Simulation summary

r²SCAN run on interstitial H in amorphous Sn-Zn oxide (Sn:Zn = 1:2), charge +1, as a hydroxyl whose O is bonded to Zn at 1.95 Å, Sn at 2.00 Å, Zn at 2.31 Å, with the next O 1.59 Å from H (remark: a learned potential made the glass; this method's wavenumbers just missed their lab check) finished: harmonic O–H stretch wavenumber = 2994 cm^-1, O-H bond length = 0.998 angstrom, net atomic charge of H from Bader analysis = 0.63 e
r²SCAN run on H_i in amorphous InGaZnO4 generated with a cooling rate of 270 K/ps, Q = +1, μ3-hydroxo, r(M–O) = 1.92, 2.17, 2.19 Å for M = Ga, Zn, In, shortest r(H···O′) = 1.73 Å (remark: a learned potential made the glass; this method's wavenumbers just missed their lab check) finished: harmonic O–H stretch wavenumber = 3234 cm^-1, O-H bond length = 0.989 angstrom, net atomic charge of H from Bader analysis = 0.61 e